{"compound": "Ir5WTi6", "space_group": "Cmmm", "method": "BEEF-vdW", "remark": "doubtful: it includes the strain energy of another functional's geometry", "formation energy [eV/atom]": -0.7}
{"compound": "AlMn3Cr2", "space_group": "P4/mmm", "method": "MACE-MPA-0 (machine-learned potential)", "formation energy [eV/atom]": -0.2}